DFT results

According to r²SCAN ΔSCF on r²SCAN+rVV10 geometries, a C atom (in CH3; bonded to 3 H, and to Si of the surface) of reacted Pt(MeCp)Me3 (split into C8H13Pt (on Si) and CH3 (on Si)) on pristine (010) facet of Pnma NiSi (smallest lattice constant b) (at a coverage of 0.89/nm²) (remark: not checked against measurements; the thin slab distorts; the surface is metastable, as it has a lower form; other products may be lower) has a C 1s core-electron binding energy shift ΔCEBE relative to C with 3 H and Pt as bonded neighbours in Pt(MeCp)Me3 vapour, after adding the work function of the surface without the adsorbate of -0.90 eV, an initial-state part of the C 1s shift (relative to C bonded to 3 H and Pt in gaseous Pt(MeCp)Me3, after adding the adsorbate-free surface's work function) of 0.83 eV and a final-state (screening) part of the C 1s shift (relative to C bonded to 3 H and Pt in gaseous Pt(MeCp)Me3, after adding the adsorbate-free surface's work function) of -1.73 eV. At the HSE06 ΔSCF on r²SCAN+rVV10 geometries level, a C atom (bonded to 2 H and 2 C) of intact adsorbed EtCOOH on amorphous SiO2 after drying, with 1.4 free OH/nm² and exposed, strained Si centers (at a coverage of 0.69/nm²) (remark: not checked against measurements; one small patch, and a learned potential made the glass; the surface is metastable, as it has a lower form; at best metastable, as a reacted form is lower) shows a core-level C 1s binding-energy shift (relative to C bonded to 2 H and 2 C in gaseous EtCOOH) of 0.65 eV. According to RPBE ΔSCF on r²SCAN+rVV10 geometries, a C atom (bonded to N and 2 C; 3.3 Å above the adsorbate-free surface's top heavy atom) of intact adsorbed benzotriazole on bare, unpassivated (100) TiN (at a coverage of 0.86/nm²) (remark: not checked against measurements) has a core-level C 1s binding-energy shift (relative to C bonded to N and 2 C in gaseous benzotriazole, 1.38, 1.40 and 1.41 Å from its heavy neighbours, after adding the adsorbate-free surface's work function) of -2.47 eV. At the RPBE ΔSCF on r²SCAN+rVV10 geometries level, a C atom (bonded to H, O and C) of intact adsorbed MeCHO on Ru(0001) with a quarter monolayer of atomic oxygen adsorbed at hcp hollows in a (2×2) arrangement (at a coverage of 0.99/nm²) (remark: not checked against measurements) shows a core-level C 1s binding-energy shift (relative to C bonded to H, O and C in gaseous MeCHO, after adding the adsorbate-free surface's work function) of -3.45 eV.